{"formula": "Ba2Cm(BO3)2Cl", "sg": "P21/m", "xc": "r2SCAN", "calculated band gap with SOC [eV]": 3.28}
{"formula": "Co2VTa", "sg": "P4/mmm", "xc": "r2SCAN", "calculated band gap with SOC [eV]": 0.00}
{"formula": "Au2NiSc8", "sg": "C2/m", "xc": "r2SCAN", "calculated band gap with SOC [eV]": 0.00}
{"formula": "IrCo5Hf6", "sg": "Immm", "xc": "r2SCAN", "calculated band gap with SOC [eV]": 0.00}
{"formula": "thorium monoantimonide (ThSb)", "sg": "Pm-3m", "xc": "r2SCAN+rVV10", "calculated band gap with SOC [eV]": 0.00}
{"formula": "Sr2Pd12Sb7", "sg": "P-3", "xc": "r2SCAN", "calculated band gap with SOC [eV]": 0.00}
{"formula": "La5GeTe4", "sg": "I4/m", "xc": "r2SCAN+rVV10", "calculated band gap with SOC [eV]": 0.00}
{"formula": "Sn2InCa", "sg": "P4/mmm", "xc": "r2SCAN", "calculated band gap with SOC [eV]": 0.00}
{"formula": "Ga3Sc10Te3", "sg": "P-62m", "xc": "r2SCAN", "calculated band gap with SOC [eV]": 0.00}
{"formula": "Bi3In2Cs3", "sg": "Cmcm", "xc": "r2SCAN+rVV10", "calculated band gap with SOC [eV]": 0.00}
{"formula": "SnMgCa2", "sg": "P4/mmm", "xc": "r2SCAN", "calculated band gap with SOC [eV]": 0.00}
{"formula": "Ir2WTa", "sg": "Pmma", "xc": "r2SCAN", "calculated band gap with SOC [eV]": 0.00}
{"formula": "BiSb2Se4", "sg": "Cmcm", "xc": "HSE06", "calculated band gap with SOC [eV]": 0.00}
{"formula": "α-tin", "sg": "Fd-3m", "xc": "HSE06", "calculated band gap with SOC [eV]": 0.00, "expt.": "band gap = 0.0 eV (α, 300 K)"}
{"formula": "PdHfSi", "sg": "P21/m", "xc": "HSE06", "calculated band gap with SOC [eV]": 0.00}
{"formula": "Sn2ZnSc2", "sg": "P4/mbm", "xc": "r2SCAN", "calculated band gap with SOC [eV]": 0.00}
{"formula": "PtMgGe", "sg": "Pnma", "xc": "r2SCAN", "calculated band gap with SOC [eV]": 0.00}
{"formula": "RhZr6Te2", "sg": "P-62m", "xc": "r2SCAN", "calculated band gap with SOC [eV]": 0.00}
{"formula": "BiY3Tl4S8", "sg": "R-3m", "xc": "HSE06", "calculated band gap with SOC [eV]": 0.86}
{"formula": "Mg6Ir2Pt", "sg": "P-3m1", "xc": "r2SCAN", "calculated band gap with SOC [eV]": 0.00}
{"formula": "CoUB4", "sg": "Pbam", "xc": "r2SCAN", "calculated band gap with SOC [eV]": 0.00}
{"formula": "SnAl3Pd4La2", "sg": "P-4m2", "xc": "r2SCAN", "calculated band gap with SOC [eV]": 0.00}
{"formula": "CH3NH3InI3", "sg": "Pm", "xc": "r2SCAN+rVV10", "calculated band gap with SOC [eV]": 0.00}
{"formula": "Ag2Te3", "sg": "Fdd2", "xc": "HSE06", "calculated band gap with SOC [eV]": 0.00}